Calculated properties

We ran transition-state theory on HSE06-D3(BJ)//r2SCAN+rVV10 on the reaction [C5H13O2Si]* + Ru(tmm)(CO)3 → [C5H13O2Si]Ru(tmm)(CO)2* + CO (Ru(tmm)(CO)3 = tricarbonyl(trimethylenemethane)ruthenium) at a full inhibitor layer of trimethoxy(propyl)silane (bound by Si(nPr)(OMe)3 + H* → SiC5H13O2* + CH4O; 2.5 per nm²), less one molecule per cell, on a-HfO2 (6.7 OH/nm²) (1.19 nm² surface unit cell, gas-phase pressure of 10 Pa) (remark: not checked against measurements; an unconfirmed saddle; one patch of a glass that a learned potential made; with estimated vibrations) and found that its log10(net TOF / s⁻¹) at 150 °C, without competing reactions is -15.4, its log10(net TOF / s⁻¹) at 250 °C, without competing reactions is -12.8 and its log10(net TOF / s⁻¹) at 350 °C, without competing reactions is -11.0.

When the reaction [C5H7O2]* + Zr(NMe2)4 → NMe2* + [C5H7O2]Zr(NMe2)3* (Zr(NMe2)4 = tetrakis(dimethylamido)zirconium) at a full inhibitor layer of acetylacetone (enol) (bound by Hacac → C5H7O2* + ½ H2; 3.4 per nm²), less one molecule per cell, on clean (100) surface of TiN (1.78 nm² surface unit cell, gas-phase pressure of 10 Pa) is calculated with transition-state theory on r2SCAN+rVV10 (remark: not checked against measurements; other bonds change too; the product can fall back, so it assumes a further step that takes 1 s; with estimated vibrations), the log10(net TOF / s⁻¹) at 150 °C, without competing reactions is -14.1, the log10(net TOF / s⁻¹) at 250 °C, without competing reactions is -15.3 and the log10(net TOF / s⁻¹) at 350 °C, without competing reactions is -16.2.